| Formula | Symmetry | Functional | Result |
|---|---|---|---|
| Li3CdTi4Al4Ga4 | Fmm2 | r2SCAN+SOC | density of electronic states g(E) within roughly 0.4 eV on either side of the Fermi level 0.372 states/eV per atom |
| Mn8GaGe3 | Amm2 | optPBE-vdW | density of electronic states g(E) within roughly 0.4 eV on either side of the Fermi level 1.093 states/eV per atom; DOS spin polarization near E_F -17.83 %; max. atomic spin moment m_s 3.204 μB |